Calculated properties

We ran r²SCAN on a (001) slab of chromium arsenide (Cr4As3) (Cm, monoclinic) (top layer Cr, then CrAs) and found that its workfunction is 3.80 eV.